First-principles data

DFT (r2SCAN) run on LiZrPtGa (F-43m), +4.5% biaxial strain in the (001) plane finished: computed smallest direct gap = 1.770 eV
PET-OMAD-S (machine-learned potential) run on In2SnPb (I-4m2), -1% uniaxial strain along [010] (remark: doubtful: it relaxed to a cell whose proportions differ from the given one's by over 8%) finished: lowest optical phonon at the zone centre (negative if imaginary) = 45.20 cm⁻¹
WC run on TaLaPbSrO6 (#8) (remark: doubtful: it includes the strain energy of another functional's geometry) finished: formation energy = -2.74 eV/atom
hybrid DFT (HSE06) run on Zn2Au2Pd (#166), at 6 GPa finished: lowest optical phonon at the zone centre (negative if imaginary) = 103.8 cm⁻¹
GLLB-SC run on chalcopyrite MgSiP2, at 1 GPa finished: computed smallest direct gap = 2.406 eV; vs measured: MgSiP2 (chalcopyrite, I-42d) at ambient pressure: band gap 2.03 eV (298 K, pseudodirect, E perpendicular to c, photoconductivity)
PET-OMAD-S (machine-learned potential) run on AlMgBa (#139), -1% uniaxial strain along [110] finished: energy relative to the unstrained cell = 0.420 meV/atom, uniaxial stress, positive in tension = -0.438 GPa
DFT (r2SCAN) run on AgNb8 (#139), +0.5% biaxial strain in the (001) plane finished: lattice constant a = 9.819 Å, lattice constant c = 3.374 Å, density = 8.688 g/cm³, mean distance to the nearest neighbour = 2.833 Å, shortest distance from Ag to its first shell of neighbours = 2.901 Å, longest distance from Ag to its first shell of neighbours = 3.374 Å
DFT (r2SCAN) run on Al3NiRu2 (#164), at 2.5 GPa finished: lowest optical phonon at the zone centre (negative if imaginary) = 199.4 cm⁻¹